DFT results

crystal & symmetry & case & theory & remark & result \\
\hline
tungsten monocarbide (WC) & P-6m2, hexagonal & Na_W & PBEsol on r2SCAN geometries & not checked against measurements; may not be converged with the cell's size & defect formation energy of dissolved Na, chemical potentials fixed by bulk Na and bulk W 6.70 eV \\
RuO2 & P42/mnm & H trapped at a vacancy of O, H next to 3 Ru and 1 O, including the vacancy's formation, H taken from H2 gas, removed O referred to the pure element & PBEsol on rescaled r2SCAN geometries & not checked against measurements; run without spin, though r2SCAN would give the crystal moments & E_sol (no ZPE) 2.52 eV; solution energy including r2SCAN zero-point energy 2.57 eV \\
amorphous SiBCN with 8% H (modelled as Si28B24N54C8H10) & - & one N2 molecule, at one cell's lowest site, centred 3.09 Å from the nearest atom of the undisturbed glass, closest contact N to H 2.66 Å & r2SCAN on r2SCAN+rVV10 geometries & not checked against measurements; the glass is a bond-switching model; bonds of the glass change; for the intact gas, which may also react with the glass; counted from a lower form of the glass & solution energy E_sol (gas-phase reference, negative = bound) -0.02 eV \\
organosilicate glass (SiCOH) with CH3/Si = 1/3 (Si30C10O55H30 model) & - & one triplet O2 molecule, most stable site in a single supercell, center 2.71 Å from the nearest unperturbed host atom, shortest guest–host distance d(O–H) = 2.76 Å & PBE0-D3(BJ) on r2SCAN+rVV10 geometries & not checked against measurements; the glass is a bond-switching model; the search can miss sites where the gas takes an electron or reacts & solution energy E_sol (gas-phase reference, negative = bound) -0.19 eV \\
dititanium nitride (Ti2N) & P4_2/mnm, tetragonal & C bound to the N vacancy, C coordinated by 6 Ti, vacancy formation energy included, C from CH4 releasing H2, removed N referenced to elemental N & PBEsol on rescaled r2SCAN geometries & not checked against measurements & E_sol (no ZPE) 3.48 eV; solution energy including r2SCAN zero-point energy 2.94 eV \\
molybdenum (Mo) & Im-3m, cubic & Ar–vacancy complex, 14 Mo neighboring Ar, counting the cost of forming the vacancy, relative to gas-phase Ar & r2SCAN meta-GGA & not checked against measurements & E_sol (no ZPE) 8.48 eV; solution energy E_sol including zero-point energy 8.51 eV \\
rhodium aluminide (RhAl) & Pm-3m, cubic & N_i, minimum-energy configuration, N uptake from N2 gas & PBEsol on rescaled r2SCAN geometries & not checked against measurements & E_sol (no ZPE) 2.65 eV; solution energy including r2SCAN zero-point energy 2.67 eV \\
an extra In atom in organosilicate glass (SiCOH) with two methyl groups to three Si & - & charge +2, Fermi level at mid-gap, mean over cells' lowest sites & HSE06 on r2SCAN geometries & not checked against measurements; the glass is a bond-switching model & dissolution energy with respect to a free In atom 1.95 eV \\
hydrogenated amorphous silicon carbon nitride (SiCN:H) with 39 at.% H (model composition Si36N22C28H54) & - & one N2 molecule, most stable site in a single supercell, center 3 Å from the nearest unperturbed host atom, shortest guest–host distance d(N–H) = 2.77 Å & r2SCAN+rVV10 & not checked against measurements; the glass is a bond-switching model & solution energy E_sol (gas-phase reference, negative = bound) -0.30 eV; ZPE term in the dissolution energy 0.02 eV \\
an extra Cu atom in amorphous HfO2 & - & charge 0, mean over cells' lowest sites & r2SCAN+rVV10 on r2SCAN geometries & not checked against measurements; a learned potential made the glass; charge or spin leaves the guest in some cells; the glass settled further in some cells & solution energy referenced to bulk Cu 2.31 eV; dissolution energy with respect to a free Cu atom -1.82 eV \\
nickel (Ni) & Fm-3m, cubic & H–vacancy complex, ferromagnetic state, H–Ni coordination number 5, including the cost of creating the vacancy, H from gaseous H2 & PBEsol on rescaled RPBE geometries & not checked against measurements & E_sol (no ZPE) 1.23 eV; dissolution energy with RPBE zero-point correction 1.23 eV \\
excess Mg atom dissolved in OSG (SiCOH) with 1 methyl : 3 Si & - & +1 charge state, Fermi level at the middle of the gap, averaged over supercells using the most stable site in each & r2SCAN+rVV10 on r2SCAN geometries & not checked against measurements; the glass is a bond-switching model & solution energy referenced to bulk Mg 0.68 eV; dissolution energy with respect to a free Mg atom -1.13 eV \\
molybdenum interstitial in amorphous WSi2 & - & atom relaxed after insertion at the largest voids, unweighted mean over sites & PBEsol on r2SCAN geometries & not checked against measurements; a learned potential made the glass & solution energy referenced to bulk Mo -0.46 eV \\
hydrogenated a-Si containing 10 atomic percent hydrogen (represented by H12Si108) & - & one CO2 molecule, most stable site in a single supercell, center 2.16 Å from the nearest unperturbed host atom, shortest guest–host distance d(C–H) = 2.29 Å & r2SCAN on r2SCAN+rVV10 geometries & not checked against measurements; a learned potential made the glass; for the intact gas, which may also react with the glass & solution energy E_sol (gas-phase reference, negative = bound) 0.20 eV \\
densified form of amorphous SiO2 & - & one N2 molecule, most stable site in a single supercell, center 2.89 Å from the nearest unperturbed host atom, shortest guest–host distance d(N–O) = 2.78 Å & r2SCAN on r2SCAN+rVV10 geometries & not checked against measurements; the glass is a bond-switching model & solution energy E_sol (gas-phase reference, negative = bound) 0.12 eV \\
Nb2N & P-31m & H trapped at a vacancy of Nb, H next to 3 Nb and 1 N, including the vacancy's formation, H taken from H2 gas, removed Nb referred to the pure element & RPBE on rescaled r2SCAN geometries & not checked against measurements & E_sol (no ZPE) 2.39 eV; solution energy including r2SCAN zero-point energy 2.45 eV \\
ruthenium interstitial in amorphous MgSiO3 & - & +2 charge state, Fermi level at the middle of the gap, averaged over supercells using the most stable site in each & DD-PBE0 on r2SCAN geometries & not checked against measurements; a learned potential made the glass; the glass settled further in some cells & dissolution energy with respect to a free Ru atom -2.47 eV \\
hydrogen-free a-SiOC containing 9 at.% carbon (Si42C10O64 cell) & - & one Ar atom, most stable site in a single supercell, center 3.4 Å from the nearest unperturbed host atom, shortest guest–host distance d(Ar–O) = 3.41 Å & r2SCAN+rVV10 & not checked against measurements; the glass is a bond-switching model & solution energy E_sol (gas-phase reference, negative = bound) -0.27 eV; ZPE term in the dissolution energy 0.01 eV \\
gold dialuminide (AuAl2) & Fm-3m, cubic & F bound to the Al vacancy, F coordinated by 1 Al, vacancy formation energy included, F referenced to gas-phase F2 and removed Al to elemental Al & RPBE on rescaled r2SCAN geometries & not checked against measurements & E_sol (no ZPE) -0.81 eV \\
interstitial Ga in PSG, P/Si = 0.125 & - & +3 charge state, Fermi level at the middle of the gap, averaged over supercells using the most stable site in each & HSE06 on r2SCAN geometries & not checked against measurements; the glass is a bond-switching model & dissolution energy with respect to a free Ga atom 1.62 eV \\
lanthanum interstitial in amorphous Al2SiO5 & - & charge state 0, averaged over the lowest-energy site in each cell & DD-PBE0 on r2SCAN geometries & not checked against measurements; a learned potential made the glass; charge or spin leaves the guest in some cells & dissolution energy with respect to a free La atom -4.33 eV \\
an extra Zn atom in hydrogenated amorphous silicon carbonitride (SiCN:H) with 39% H & - & charge +2, Fermi level at mid-gap, mean over cells' lowest sites & r2SCAN+rVV10 on r2SCAN geometries & not checked against measurements; the glass is a bond-switching model; the glass settled further in some cells & solution energy referenced to bulk Zn 3.10 eV; dissolution energy with respect to a free Zn atom 1.42 eV \\
nickel monosilicide (NiSi) & Pnma, orthorhombic & Ge_i & r2SCAN meta-GGA & not checked against measurements; it pushes an atom of Si off its site & solution energy of Ge relative to bulk Ge 3.53 eV \\
interstitial Co in a-SiN:H with 20 at.% H & - & -1 charge state, Fermi level at the middle of the gap, averaged over supercells using the most stable site in each & DD-PBE0 on r2SCAN geometries & not checked against measurements; the glass is a bond-switching model; this method may prefer other sites & dissolution energy with respect to a free Co atom -1.21 eV \\
an extra Ga atom in amorphous SiBCN with 8% H & - & charge +3, Fermi level at mid-gap, mean over cells' lowest sites & r2SCAN+rVV10 on r2SCAN geometries & not checked against measurements; the glass is a bond-switching model; the guest binds to a flaw of the glass in some cells; the glass settled further in some cells & solution energy referenced to bulk Ga 2.49 eV; dissolution energy with respect to a free Ga atom -0.54 eV \\
one La atom inserted into an a-C:H network containing 36% hydrogen & - & charge state 0, averaged over the lowest-energy site in each cell & r2SCAN+rVV10 on r2SCAN geometries & not checked against measurements; the glass is a bond-switching model; the glass settled further in some cells & solution energy referenced to bulk La 0.09 eV; dissolution energy with respect to a free La atom -4.13 eV \\
a-SiOCN containing 11 at.% H (Si40O40N18C10H14 cell) & - & one H2O molecule, most stable site in a single supercell, center 2.18 Å from the nearest unperturbed host atom, shortest guest–host distance d(O–H) = 2.04 Å & PBE0-D3(BJ) on r2SCAN+rVV10 geometries & not checked against measurements; the glass is a bond-switching model; for the intact gas, which may also react with the glass & solution energy E_sol (gas-phase reference, negative = bound) -0.65 eV \\
trimolybdenum silicide (Mo3Si) & Pm-3n, cubic & O_i, minimum-energy position, for H2O decomposing to dissolved O and free H2 & RPBE on rescaled r2SCAN geometries & not checked against measurements & E_sol (no ZPE) 3.33 eV; solution energy including r2SCAN zero-point energy 3.15 eV \\
an extra Ru atom in amorphous W2N & - & relaxed from the largest voids, mean over sites & PBEsol on r2SCAN geometries & not checked against measurements; a learned potential made the glass & solution energy referenced to bulk Ru 0.27 eV \\
TiAlN2 & I41/amd & Zn on N's site, an ordered alloy & PBEsol on r2SCAN geometries & not checked against measurements & E_sol(Zn) vs. bulk Zn and N2 9.14 eV \\
tungsten silicide (WSi2) & I4/mmm, tetragonal & Ti_W & RPBE on r2SCAN geometries & not checked against measurements; may not be converged with the cell's size & defect formation energy of dissolved Ti, chemical potentials fixed by bulk Ti and bulk W -0.38 eV \\
copper interstitial in amorphous AlN & - & -1 charge state, Fermi level at the middle of the gap, averaged over supercells using the most stable site in each & r2SCAN meta-GGA & not checked against measurements; a learned potential made the glass & solution energy referenced to bulk Cu 2.22 eV; dissolution energy with respect to a free Cu atom -1.68 eV \\